DFT results

With ωB97M-V//r2SCAN+rVV10, we obtain for the reaction O-VO(OiPr)2* + H → O-VO(OiPr)* + iPrOH (ligand's removal by a hydrogen atom; following O-H* + VO(OiPr)3 → O-VO(OiPr)2* + iPrOH; the grafted V is bonded to one O of the surface) on α-cristobalite SiO2(101) with 4.9 Q3 silanols (single Si-OH) per nm² (surface cell area 1.63 nm²) (remark: not checked against measurements) an adsorption energy before reaction (negative if bound) of 0.04 eV, a reaction energy (from the separated reactants to the separated products) of -1.70 eV, a reaction energy (from the separated reactants to the adsorbed products, before desorption) of -2.88 eV and a desorption energy of the gaseous product of 1.19 eV.